Crystal, System, Theory, Remark, Result
interstitial H in amorphous In-Ga-Zn oxide (In:Ga:Zn = 2:1:1), 171-atom sample no. 7, DD-PBE0 + transition-state theory with r2SCAN prefactors, "a learned potential made the glass; the activation energy is too high, to judge by measurements", lg(D / cm² s⁻¹) at 100 °C for q = +1 -16.3; lg(D / cm² s⁻¹) at 200 °C for q = +1 -13.0
an O vacancy in amorphous Ga-Zn oxide (Ga:Zn = 5:1), 174-atom sample no. 5, r2SCAN + transition-state theory, a learned potential made the glass; not checked against measurements; corrected for the glass's own relaxation, "log10 D (cm²/s) at 100 °C, EF at the CBM, with trapping in charge state 0 -24.6; log10 D (cm²/s) at 200 °C, EF at the CBM, with trapping in charge state 0 -19.5; log10 D (cm²/s) at 300 °C, EF at the CBM, with trapping in charge state 0 -16.2; log10 D (cm²/s) at 400 °C, EF at the CBM, with trapping in charge state 0 -13.8"
interstitial hydrogen in amorphous indium hafnium zinc oxide (In:Hf:Zn = 3:1:2), realization no. 1 of the 145-atom cell, HSE06 (relaxed in HSE06) + transition-state theory with r2SCAN prefactors, "a learned potential made the glass; the activation energy is too high, to judge by measurements on In-Ga-Zn oxides", "log10 D (cm²/s) at 100 °C, EF at the CBM, with trapping in charge state -1 -17.2; log10 D (cm²/s) at 200 °C, EF at the CBM, with trapping in charge state -1 -14.0; log10 D (cm²/s) at 300 °C, EF at the CBM, with trapping in charge state -1 -11.9; log10 D (cm²/s) at 400 °C, EF at the CBM, with trapping in charge state -1 -10.4"
an O vacancy in amorphous In-Ga-Zn oxide (In:Ga:Zn = 3:1:1), 168-atom sample no. 6, r2SCAN + transition-state theory, a learned potential made the glass; not checked against measurements, lg(D / cm² s⁻¹) at 200 °C for q = +2 -15.9; lg(D / cm² s⁻¹) at 300 °C for q = +2 -13.4
interstitial hydrogen in amorphous indium gallium zinc oxide (In:Ga:Zn = 1:1:2), realization no. 3 of the 162-atom cell, r2SCAN + transition-state theory, "a learned potential made the glass; the activation energy is too high, to judge by measurements", lg(D / cm² s⁻¹) at 100 °C for q = +1 -14.5; lg(D / cm² s⁻¹) at 200 °C for q = +1 -11.7; lg(D / cm² s⁻¹) at 300 °C for q = +1 -9.9; lg(D / cm² s⁻¹) at 400 °C for q = +1 -8.6
interstitial H in amorphous InGaZnO4 of low density (4.75 g/cm³), 168-atom sample no. 5, r2SCAN + transition-state theory, "a learned potential made the glass; the activation energy is too high, to judge by measurements", lg(D / cm² s⁻¹) at 100 °C for q = +1 -20.1; lg(D / cm² s⁻¹) at 200 °C for q = +1 -16.1; lg(D / cm² s⁻¹) at 300 °C for q = +1 -13.5; lg(D / cm² s⁻¹) at 400 °C for q = +1 -11.7
interstitial hydrogen in amorphous indium zinc oxide (In:Zn = 5:1), realization no. 7 of the 174-atom cell, r2SCAN + transition-state theory, "a learned potential made the glass; the activation energy is too high, to judge by measurements", lg(D / cm² s⁻¹) at 200 °C for q = +1 -13.7; lg(D / cm² s⁻¹) at 300 °C for q = +1 -11.7; lg(D / cm² s⁻¹) at 400 °C for q = +1 -10.2
interstitial hydrogen in amorphous indium magnesium oxide (In:Mg = 5:1), mean of the samples, HSE06 (relaxed in HSE06) + transition-state theory with r2SCAN prefactors, "a learned potential made the glass; the activation energy is too high, to judge by measurements on In-Ga-Zn oxides", lg(D / cm² s⁻¹) at 100 °C for q = +1 -18.2; lg(D / cm² s⁻¹) at 200 °C for q = +1 -14.7; lg(D / cm² s⁻¹) at 300 °C for q = +1 -12.4; lg(D / cm² s⁻¹) at 400 °C for q = +1 -10.8